Computed values

At the PET-OMat-S (machine-learned potential) level, ScAg2Si2 (I4/mmm) (on the lattice of EuAg2Si2) shows a lowest Γ-point phonon frequency excluding acoustic modes (imaginary reported as negative) of 61.43 cm^-1.

At the r2SCAN meta-GGA level, monoclinic In₂Ga₃As₄Sb (Cm, #8) shows a lowest Γ-point phonon frequency excluding acoustic modes (imaginary reported as negative) of 50.98 cm^-1.

According to DFT (PBEsol), trigonal KLuSe₂ (P3̄m1, #164) ((101̄0) in-plane biaxial strain of +2%, no out-of-plane cell relaxation) has a lowest Γ-point phonon frequency excluding acoustic modes (imaginary reported as negative) of 70.06 cm^-1, a mean clamped-ion dielectric constant of 5.628 and a long-wavelength index of refraction (isotropic average) of 2.372.

At the rVV10 level, orthorhombic As₂O₃ (Pnma, #62) shows a lowest Γ-point phonon frequency excluding acoustic modes (imaginary reported as negative) of -127.6 cm^-1.

At the DFT (PBEsol) level, trigonal Sr₂Zn₃ (P3̄m1, #164) shows a lowest Γ-point phonon frequency excluding acoustic modes (imaginary reported as negative) of 49.48 cm^-1, a phonon-limited basal-plane resistivity at room temperature of 23.50 uOhm cm, an e-ph resistivity at room temperature (I ∥ c) of 46.48 uOhm cm, an electron-phonon coupling parameter of 0.448 and an electronic mean free path at room temperature of 6.196 nm.

According to MACE-MPA-0 (machine-learned potential), rhombohedral Al₄C₃ has a lowest Γ-point phonon frequency excluding acoustic modes (imaginary reported as negative) of 166.2 cm^-1.

At the HSE06 hybrid DFT level, monoclinic CsNaIn₂O₂ (Cm, #8) shows a lowest Γ-point phonon frequency excluding acoustic modes (imaginary reported as negative) of 51.61 cm^-1.

At the r2SCAN meta-GGA level, SnSi3 (R-3m) shows a lowest Γ-point phonon frequency excluding acoustic modes (imaginary reported as negative) of 52.57 cm^-1.

At the PET-OMat-S (machine-learned potential) level, monoclinic ordered Zr₀.₅Ti₀.₅O₂ (Pc, #7) shows a lowest Γ-point phonon frequency excluding acoustic modes (imaginary reported as negative) of 124.5 cm^-1.

At the DFT (PBEsol) level, stannite Cu₂CdSnSe₄ (I4̄2m, #121) (-3.6% (100) biaxial strain) shows a lowest Γ-point phonon frequency excluding acoustic modes (imaginary reported as negative) of 33.59 cm^-1.

Experiment gives unstrained HfO2 (phase not stated) an electronic permittivity of 4 (from refractive index squared) and a refractive index of 1.95 (infrared). At the r2SCAN meta-GGA level, HfO2 (P42/nmc) (+2% uniaxial strain along [110], other dimensions held) shows a lowest Γ-point phonon frequency excluding acoustic modes (imaginary reported as negative) of -29.26 cm^-1, a mean clamped-ion dielectric constant of 4.730 and a long-wavelength index of refraction (isotropic average) of 2.175.

At the r2SCAN meta-GGA level, trigonal HgMg₃SeTe₃ (P3m1, #156) shows a lowest Γ-point phonon frequency excluding acoustic modes (imaginary reported as negative) of 22.29 cm^-1.

At the PET-MAD-S 1.6 (machine-learned potential) level, MgCdZn2 (I4/mmm) shows a lowest Γ-point phonon frequency excluding acoustic modes (imaginary reported as negative) of 92.17 cm^-1.

At the EAM (force field) level, monoclinic FeCo₃Ni₂ (P2/m, #10) shows a lowest Γ-point phonon frequency excluding acoustic modes (imaginary reported as negative) of 108.1 cm^-1.

At the DFT (PBEsol) level, rhombohedral NaIrS₂ (R3̄m, #166) shows a lowest Γ-point phonon frequency excluding acoustic modes (imaginary reported as negative) of 119.3 cm^-1.

According to PET-OMat-S (machine-learned potential), tetragonal ScRhPtIn (I4̄m2, #119) has a lowest Γ-point phonon frequency excluding acoustic modes (imaginary reported as negative) of 112.5 cm^-1.